[r2SCAN meta-GGA] Ge in Fd-3m, no. 227, ordered substitutional alloy with Pb occupying 1/16 of the Ge sites, neutral Ge15Pb supercell, space group F-43m, (111)[11-2] shear, all other stress components relaxed: stored elastic energy under 1.4% shear deformation = 0.6 meV/atom, stored elastic energy under 3.5% shear deformation = 3.6 meV/atom, stored elastic energy under 7% shear deformation = 13.9 meV/atom, stored elastic energy under 10.5% shear deformation = 29.8 meV/atom, stored elastic energy under 14% shear deformation = 50.3 meV/atom, stored elastic energy under 17.5% shear deformation = 74.3 meV/atom
[r2SCAN meta-GGA] Ti2AlN in P63/mmc, MAX-phase structure, in tension along [0001], other stresses relaxed: stored elastic energy at 15% elongation = 199.4 meV/atom, stored elastic energy at 17.5% elongation = 257.4 meV/atom, stored elastic energy at 20% elongation = 317.5 meV/atom, stored elastic energy at 22.5% elongation = 377.9 meV/atom, stored elastic energy at 25% elongation = 437.1 meV/atom
[r2SCAN meta-GGA] SiO2 in P41212, no. 92, α-cristobalite, uniaxial tension along [110], other stresses relaxed (remark: the structure may change to another form before the highest stress; past the first instability in r2SCAN): stored elastic energy at 52.5% elongation = 1246.6 meV/atom, stored elastic energy at 53.8% elongation = 1312.4 meV/atom
[r2SCAN meta-GGA] IrAl3 in P63/mmc, no. 194, Na3As-type phase, under pure shear stress on (11-20) along [1-100]: stored elastic energy under 18.7% shear deformation = 78.5 meV/atom, stored elastic energy under 19.2% shear deformation = 83.5 meV/atom, stored elastic energy under 19.7% shear deformation = 87.2 meV/atom, stored elastic energy under 20.1% shear deformation = 89.8 meV/atom, stored elastic energy under 21% shear deformation = 93.2 meV/atom
[r2SCAN meta-GGA] KTaO3 in Pm-3m, no. 221, cubic perovskite structure, stretched along [111] with the remaining stresses relaxed to zero (remark: run without spin, though a magnetic state lies lower at the highest stress; past the first instability in r2SCAN): stored elastic energy at 15% elongation = 216.2 meV/atom, stored elastic energy at 17.5% elongation = 288.5 meV/atom, stored elastic energy at 20% elongation = 369.3 meV/atom, stored elastic energy at 22.5% elongation = 458.2 meV/atom, stored elastic energy at 25% elongation = 554.3 meV/atom, stored elastic energy at 27.5% elongation = 657.3 meV/atom
[DFT (PBEsol)] CoFe in Pm-3m, no. 221, under uniaxial tension along [111], all other stress components relaxed: stored elastic energy at 1% elongation = 1.2 meV/atom, stored elastic energy at 2.5% elongation = 7.2 meV/atom, stored elastic energy at 5% elongation = 26.2 meV/atom, stored elastic energy at 7.5% elongation = 54.4 meV/atom, stored elastic energy at 10% elongation = 89.2 meV/atom, stored elastic energy at 12.5% elongation = 128.7 meV/atom
[r2SCAN meta-GGA] CoSi2 in Fm-3m, no. 225, CaF2-type, under pure shear stress on (110) along [001]: stored elastic energy under 1.4% shear deformation = 0.8 meV/atom, stored elastic energy under 3.5% shear deformation = 4.8 meV/atom, stored elastic energy under 7% shear deformation = 18.7 meV/atom, stored elastic energy under 10.5% shear deformation = 39.4 meV/atom
[r2SCAN meta-GGA] ZrSi2 in Cmcm, no. 63, C49-type, c < a < b, uniaxial tensile stress along [001], other stress components zero (remark: past the first instability in r2SCAN): stored elastic energy at 10% elongation = 108.2 meV/atom, stored elastic energy at 12.5% elongation = 156.3 meV/atom, stored elastic energy at 15% elongation = 209.7 meV/atom, stored elastic energy at 17.5% elongation = 268.2 meV/atom, stored elastic energy at 20% elongation = 331.0 meV/atom, stored elastic energy at 22.5% elongation = 396.5 meV/atom
[r2SCAN meta-GGA] Pt in Fm-3m, in tension along [100], other stresses relaxed (remark: a lower, probably false magnetic state was set aside): stored elastic energy at 1% elongation = 0.6 meV/atom, stored elastic energy at 2.5% elongation = 3.8 meV/atom, stored elastic energy at 5% elongation = 15.8 meV/atom
[r2SCAN meta-GGA] CdSe in P63mc, no. 186, wurtzite, uniaxial tension along [2-1-10], all other stress components relaxed: stored elastic energy at 23.1% elongation = 123.5 meV/atom
[r2SCAN meta-GGA] Sn in I41/amd, white-tin-type structure, in shear on (110) along [001], other stresses relaxed (remark: past the first instability in r2SCAN): stored elastic energy under 10.5% shear deformation = 23.6 meV/atom, stored elastic energy under 12.2% shear deformation = 30.5 meV/atom, stored elastic energy under 14% shear deformation = 37.5 meV/atom, stored elastic energy under 17.5% shear deformation = 49.9 meV/atom
[r2SCAN meta-GGA] NbN in Fm-3m, no. 225, compressed along the [100] axis, cell otherwise free to relax (remark: in r2SCAN the structure is unstable, or nearly so, even before it's strained): elastic strain energy per atom under a compressive strain of 23% = 2872.7 meV/atom, elastic strain energy per atom under a compressive strain of 23.5% = 3052.8 meV/atom, elastic strain energy per atom under a compressive strain of 24% = 3236.6 meV/atom, elastic strain energy per atom under a compressive strain of 24.9% = 3565.8 meV/atom, elastic strain energy per atom under a compressive strain of 26% = 3997.9 meV/atom, elastic strain energy per atom under a compressive strain of 26.5% = 4197.8 meV/atom